- bare monoclinic ZrO2(-111), C atom (bonded to 3 H and Ga, and to Zr of the surface) of intact adsorbed GaMe3, coverage 0.75 per nm²: r²SCAN+rVV10 C-H bond length (min) 1.09 Å, longest C–H bond length 1.10 Å, C-Ga bond distance 2.01 Å, C(adsorbate)-Zr(surface) bond distance 2.90 Å, vertical distance above the highest heavy atom of the adsorbate-free surface 1.5 Å
- elementary step SiH4* → SiH3* + H* on Cl-covered Mo(321) with 7.2 preadsorbed Cl atoms per nm², simulation cell of 1.11 nm² in the surface plane: rev-vdW-DF2 d(Si–H) at the transition state for the bond being cleaved 1.89 Å, ν_imag of the transition state (magnitude, slab frozen) 298 cm⁻¹, q_Bader(ads) at the TS -0.41 e, ΔE_ZPE‡ for the forward reaction -0.04 eV
- reaction Ru(MeCp)2* → Ru(MeCp)* + (MeCp)* on Ru(0001) precovered with 10.1 H per nm², simulation cell of 1.59 nm² in the surface plane: harmonic transition-state theory on rev-vdW-DF2 (remark: this method missed its lab check on clean surfaces' barriers; the search may have missed a lower arrangement of the layer; DFT didn't follow the whole path; may be too fast, as any rise to the separated fragments isn't counted) log10(k_f/s⁻¹) at 200 °C -1.9, log10(k_f/s⁻¹) at 300 °C 0.6, log10(k_f/s⁻¹) at 400 °C 2.4, log10 γ (reaction probability per gas-phase collision with the surface, no blocking by the layer, 300 °C) -7.0
- amorphous InGaZnO4 with a surface OH density of 6.9 nm⁻², loss peak (mostly the O-H stretch of hydrogen-bonded OH bonded to Hf and In) in the infrared difference spectrum (after less before, reacting groups only, field normal to the surface, 20 cm-1 line width) of the step O-H* + O-HfCl3* → (O)2HfCl2* + HCl (earlier: HfCl4 binds at O-H and loses Cl as HCl), lateral cell size 1.2 nm²: r²SCAN+rVV10 (remark: such values missed their lab check in r2SCAN+rVV10; one small patch, and a learned potential made the glass; the product may have lower forms) harmonic vibrational wavenumber ν̃ 3003 cm⁻¹
- a Ga dangling bond (backed by three As) near the interface of Al2O3 on In0.5Ga0.5As(110), 1.2 Å into the In0.5Ga0.5As from interface 1, the upper (110) face of In0.5Ga0.5As against Al2O3, total charge +1, reaction: Ga-H + H on an anion → bare Ga + H2: r²SCAN (remark: one path at one site in one model; an end point may not be fully relaxed; not checked against measurements) forward barrier height 1.16 eV
- (Mg,Mo)-codoped HfO2 in the non-polar Pbcn phase, with Mg on 6.25% and Mo on 6.25% of cation sites, zero pressure, one Hf28Mg2Mo2O64 SQS: r²SCAN+rVV10 (remark: not checked against measurements) energy relative to the polar o-phase (Pca2_1) 39.2 meV per formula unit
- the reaction AlCl2I* → AlClI* + Cl* on Al/Cu-terminated θ-CuAl2(101): RPBE//rev-vdW-DF2 reaction barrier measured from the adsorbed reactant 0.08 eV, transition-state energy referenced to the vapour-phase reactant -0.75 eV
- conversion of Al(N(CH3)2)(acac)* to Al(acac)* plus N(CH3)2* on a RuAl(110) slab with a mixed Al/Ru top layer, acac: acetylacetonate: optB88-vdW//rev-vdW-DF2 (remark: the same calculation in rev-vdW-DF2 missed its lab check) reaction barrier measured from the adsorbed reactant 0.90 eV
- OH-terminated α-cristobalite SiO2(101) with 4.9 single Si-OH groups per nm², band of the Mo-O stretch of O bonded to Mo and Si (mixed with the Si-O stretch of O bonded to Mo and Si; one mode per cell) at the reacting site before the step O-MoCl4* + AlMe3 → O-MoMeCl3* + AlMe2Cl (earlier: MoCl5 binds at O-H and loses Cl as HCl), lateral cell size 1.6 nm²: r²SCAN+rVV10 (remark: such values missed their lab check in r2SCAN+rVV10) harmonic vibrational wavenumber ν̃ 954 cm⁻¹
- cluster of 2 Co atoms on the bare (010) surface of α-MoO3, most stable flat-lying geometry: r²SCAN+rVV10 (remark: may include a change of the surface itself; an atom lies within the surface; the flat form isn't level) shortest intracluster Co–Co distance 2.80 Å, d_min to surface O 1.80 Å, cluster charge by Bader (QTAIM) partitioning 2.14 e, net Hirshfeld spin moment of the cluster 1.1 μB, E_adh, frozen free-cluster reference (positive = bound) 6.51 eV
- the reaction SiCl* + H* → HCl* + Si* on Ni/Si-terminated NiSi(010) (axes b < a < c): rev-vdW-DF2 (remark: this method missed its lab check; only an estimate, as no saddle converged; the top lies below the separated reactants or products) E_a relative to separately adsorbed reactants 1.46 eV
- the aqueous cleavage of the Hf-O bond of HfF3-OSi(OH)3 (a cluster model of a silicate of Hf) by H3PO4, 3 further explicit waters, etchant at 1 mol/L, a path on which the metal first binds the new group: ωB97M-V/SMD//B3LYP-D4 (remark: this method missed its lab check; the metal has fewer neighbors than in many solids, so may react far more easily than its film; the metal may hold too few waters; ωB97M-V's barriers on metals are below measured ones; forms with a further bridge, which can be much lower, were left out) Gibbs free energy barrier at 25 °C (largest rise from the reactants or any preceding minimum) 35.8 kJ mol⁻¹, log10 of the reaction rate per bond in 1/s from the Eyring equation at 25 °C with 1 M etchant 6.5